## CaRh in Cmcm
r2SCAN results
mass per unit volume: 4.95 g/cm^3
E_hull (compound itself excluded from the hull): 94 meV atom⁻¹
energy of cohesion: 4.06 eV per atom
DOS at EF: 0.54 per eV per atom

## La2Mg3Al in R-3m
r2SCAN results
mass per unit volume: 3.96 g/cm^3
E_hull (compound itself excluded from the hull): 13 meV atom⁻¹
energy of cohesion: 3.01 eV per atom
DOS at EF: 0.66 per eV per atom

## Ag2ZnGeSe2S2 in Pmn21
r2SCAN results
mass per unit volume: 5.16 g/cm^3
E_hull (compound itself excluded from the hull): 14 meV atom⁻¹
energy of cohesion: 3.18 eV per atom

## CaMnO2 in R-3m
r2SCAN results
mass per unit volume: 4.33 g/cm^3
E_hull (compound itself excluded from the hull): 50 meV atom⁻¹
energy of cohesion: 5.26 eV per atom

## Y2O2(O2) in P-3m1
r2SCAN results
mass per unit volume: 4.91 g/cm^3
E_hull (compound itself excluded from the hull): 125 meV atom⁻¹
energy of cohesion: 6.37 eV per atom

## Cu2B2SeS3 in C2
r²SCAN+rVV10 results
mass per unit volume: 4.61 g/cm^3
E_hull (compound itself excluded from the hull): 17 meV atom⁻¹
energy of cohesion: 4.49 eV per atom

## Cu5Au4Al in P-1
r2SCAN results
mass per unit volume: 13.22 g/cm^3
E_hull (compound itself excluded from the hull): 10 meV atom⁻¹
energy of cohesion: 3.80 eV per atom
DOS at EF: 0.29 per eV per atom

## Cd2Ge2AsP3 in C2
r2SCAN results
mass per unit volume: 4.83 g/cm^3
E_hull (compound itself excluded from the hull): 3 meV atom⁻¹
energy of cohesion: 3.03 eV per atom

## AgV2O6 in P-1
r²SCAN+U results
mass per unit volume: 4.87 g/cm^3
E_hull (compound itself excluded from the hull): 7 meV atom⁻¹

## LiSb4Te7 in Cm, no spin
r²SCAN+rVV10 results
mass per unit volume: 6.22 g/cm^3
energy of cohesion: 2.70 eV per atom
DOS at EF: 0.33 per eV per atom

## FeB-type zirconium monogermanide
r2SCAN results
mass per unit volume: 7.23 g/cm^3
E_hull (compound itself excluded from the hull): -27 meV atom⁻¹
energy of cohesion: 5.66 eV per atom
DOS at EF: 0.17 per eV per atom

## IrPdB in Fdd2
r2SCAN results
mass per unit volume: 13.83 g/cm^3
E_hull (compound itself excluded from the hull): -52 meV atom⁻¹
energy of cohesion: 6.11 eV per atom
DOS at EF: 0.405 per eV per atom

## BaIn2P2 in P21/m
r2SCAN results
mass per unit volume: 5.13 g/cm^3
E_hull (compound itself excluded from the hull): -16 meV atom⁻¹
energy of cohesion: 3.49 eV per atom

## Ba2Ga3Sn in P3m1
r2SCAN results
mass per unit volume: 5.48 g/cm^3
E_hull (compound itself excluded from the hull): 25 meV atom⁻¹
energy of cohesion: 3.27 eV per atom
DOS at EF: 0.33 per eV per atom

## MnFeSi2 in P21
OFR2 results
mass per unit volume: 6.34 g/cm^3
DOS at EF: 0.49 per eV per atom

## TaV2C in Cmcm
r2SCAN results
mass per unit volume: 10.39 g/cm^3
E_hull (compound itself excluded from the hull): 56 meV atom⁻¹
energy of cohesion: 6.67 eV per atom
DOS at EF: 0.36 per eV per atom

## MgZn4S5 in I-4
r2SCAN results
mass per unit volume: 3.67 g/cm^3
E_hull (compound itself excluded from the hull): 13 meV atom⁻¹
energy of cohesion: 3.34 eV per atom

## Ba3Rh in P-31m
r²SCAN+rVV10 results
mass per unit volume: 4.44 g/cm^3
energy of cohesion: 3.31 eV per atom

## Sc2SeO6 in P212121
r2SCAN results
mass per unit volume: 4.58 g/cm^3
E_hull (compound itself excluded from the hull): 40 meV atom⁻¹
energy of cohesion: 5.50 eV per atom

## LiLa2IrO6 in P21/c
r2SCAN results
mass per unit volume: 7.72 g/cm^3
E_hull (compound itself excluded from the hull): -38 meV atom⁻¹
energy of cohesion: 5.94 eV per atom

## HgS (mercury sulfide) in P63mc
r2SCAN results
mass per unit volume: 7.42 g/cm^3
E_hull (compound itself excluded from the hull): 31 meV atom⁻¹
energy of cohesion: 1.92 eV per atom
DOS at EF: 0.00 per eV per atom
measured: HgS (phase not stated): cohesive energy 391 kJ/mol (heats of formation); HgS (trigonal, red, P3121): density 8.1 g/cm³ (293 K)

## Sc2OsAu in Fm-3m
r2SCAN results
mass per unit volume: 11.20 g/cm^3
E_hull (compound itself excluded from the hull): 98 meV atom⁻¹
energy of cohesion: 5.53 eV per atom
DOS at EF: 0.56 per eV per atom

## Ni7As in Fm-3m
r2SCAN results
mass per unit volume: 9.27 g/cm^3
E_hull (compound itself excluded from the hull): 42 meV atom⁻¹
energy of cohesion: 4.48 eV per atom
DOS at EF: 0.89 per eV per atom

## HfTiInN in P63mc, no spin
r2SCAN results
mass per unit volume: 9.49 g/cm^3
energy of cohesion: 5.71 eV per atom
DOS at EF: 0.424 per eV per atom